Simulation summary

Ga4SbAsBi2 [No. 82] by r2SCAN+SOC → formation energy -0.14 eV per atom